Q: What does DFT-r2SCAN give for Oᵢ migration in elemental ruthenium (path: the lowest for long-range travel along one line) (remark: the same calculation in PBEsol missed its lab check)?
A: The lowest principal value of the saddle's elastic dipole less the ground state's orientation average (positive if it expands the crystal) is -20.9 eV, the middle principal value of the saddle's elastic dipole less the ground state's orientation average (positive if it expands the crystal) is 9.6 eV and the highest principal value of the saddle's elastic dipole less the ground state's orientation average (positive if it expands the crystal) is 9.6 eV.

Task: estimate the rev-vdW-DF2 result for *MoOF₄ → *MoF₄ + *O on Mo(110) predosed with oxygen to 8.0 atoms nm⁻² (in-plane cell area 1.12 nm²) (remark: the layer rearranges into a higher form than its reference, and a lower one may exist).
Answer: Mo-O distance in the transition state (breaking bond) 2.48 Å, magnitude of the transition state's imaginary frequency (rigid slab) 61 cm-1, net Bader charge on the adsorbate in the transition state -2.01 e and zero-point correction to the forward barrier -0.01 eV

Task: estimate the r²SCAN on r²SCAN+rVV10 geometries result for a C atom (bonded to 3 H and C) of intact adsorbed EtSH on clean (0001) surface of cobalt (adsorbate coverage of 1.19 per nm²) (remark: at best metastable, as a reacted form is lower; the hole is probably overscreened in this small cell).
Answer: Bader charge of C (with the core hole, counting its charge) -1.11 e and adsorbate's gain of Bader electrons with the core hole (which overstates the charge transfer) 0.50

Q: What does DD-PBE0 on HSE06 geometries give for F on N's site in wurtzite GaN [P63mc] (charge +1, spin 1/2, about Cs symmetry, nucleus: N with 4 Ga at 1.94 to 1.95 Å, 1.95 Å from the atom with the most spin, mean of 2 alike) (remark: this charge is never the stable one)?
A: The isotropic ¹⁴N hyperfine coupling a is 23.5 MHz, the axial ¹⁴N hyperfine coupling b (A∥ = a + 2b) is 2.63 MHz, the quadrupole coupling eQVzz/h of ¹⁴N is -0.13 MHz and the net spin on the atom (in its Voronoi cell) is 0.059 electrons.

Task: estimate the transition-state theory on ωB97M-V//PBE0-D3(BJ) result for the gas-phase reaction SiMe2(NMe2)2 + HF → SiMe2F(NMe2) + HNMe2 (remark: not checked against measurements; the barrier from the reactants' complex may be much higher).
Answer: log10 of the rate per molecule in s⁻¹ under 100 Pa of the co-reactant (200 °C) 1.0, log10 of the rate per molecule in s⁻¹ under 100 Pa of the co-reactant (300 °C) 1.2 and log10 of the rate per molecule in s⁻¹ under 100 Pa of the co-reactant (400 °C) 1.3

Task: estimate the PBEsol + dilute-defect thermodynamics result for the V_Si defect in orthorhombic zirconium disilicide [No. 63] (site symmetry m2m, multiplicity 4, lowest of such forms found) (remark: the same calculation in r2SCAN missed its lab check on diffusion in compounds).
Answer: effective (Arrhenius) formation energy at 300 °C (stoichiometric crystal) 1.26 eV, effective (Arrhenius) formation energy at 300 °C (0.2 at.% excess Si) 1.86 eV and effective (Arrhenius) formation energy at 300 °C (0.2 at.% excess Zr) 0.00 eV

Q: What does transition-state theory on HSE06-D3(BJ)//r²SCAN+rVV10 give for (cyclopentadienyl)trimethoxohafnium adsorbed on a-SiO₂ with an OH site density of 4.1 sites/nm² (10 Pa gas pressure, 1.45 nm² cell) (remark: not checked against measurements; one patch of a glass that a learned potential made; the slab has a lower form)?
A: The log10 of the equilibrium fractional coverage by the intact molecule, ignoring reactions (250 °C) is -3.7.

Task: estimate the scalar-relativistic ωB97M-V result for an isolated F⁰–Xe⁰ atom pair (lowest potential curve found, separated-atom asymptote set to zero) (remark: not checked against measurements).
Answer: interaction energy (1.8 Å apart) 1.168 eV, interaction energy (2 Å apart) 0.075 eV and interaction energy (2.2 Å apart) -0.262 eV